With r2SCAN+rVV10, we obtain for the etch step (*Si)2(*SiH)Si(NH2) + H2O(g) + H2O(g) → (*Si)2(*SiH)Si(OH) + H2O(g) + NH3(g) (H2O replacing NH2, with a second H2O as the proton's relay) on Si(100)-(2×1), with one NH2 and one H on each dimer, and every NH2 on the same side of the row (1.18 nm² cell) a zero-point correction to the activation barrier (from the adsorbed state) of -0.09 eV, a zero-point correction to the transition-state energy (relative to the separated reactants) of 0.08 eV, a zero-point correction to the co-adsorption energy of both molecules before reaction of 0.17 eV and a zero-point correction to the reaction energy (from the separated reactants to the separated products) of 0.04 eV. Calculations on the reaction O-SiMe2(NMe2)* + MeOH → O-SiMe2(OMe)* + HNMe2 (co-reactant's ligand exchange; following O-H* + SiMe2(NMe2)2 → O-SiMe2(NMe2)* + HNMe2; the grafted Si is bonded to one O of the surface) on α-cristobalite SiO2(101) terminated by 4.9 non-geminal single silanol groups per nm² (1.63 nm² cell) with r2SCAN+rVV10 yield a zero-point correction to the activation barrier (from the adsorbed state) of -0.09 eV, a zero-point correction to the transition-state energy (relative to the separated reactants) of -0.07 eV, a zero-point correction to the adsorption energy before reaction of 0.02 eV and a zero-point correction to the reaction energy (from the separated reactants to the separated products) of 0.03 eV.